DFT results

| Formula | Case | Method | Remark | d(Rh–H) [Å] | Shortest Rh–Rh bond [Å] | Longest Rh–Rh bond length [Å] | Rh–Si bond length to the adsorbate [Å] |
|---|---|---|---|---|---|---|---|
| uncovered (111) face of rhodium | surface Rh atom (bonded to H and 9 Rh, and to Si of the adsorbate; 0.1 Å above the adsorbate-free surface's top heavy atom; one of 2 alike) beside reacted SiH2Cl2 (split into Cl2Si (on Rh) and 2 × H (on Rh)), coverage 1.01 per nm² | r2SCAN+rVV10 | other products may be lower | 1.78 | 2.68 | 2.75 | 2.26 |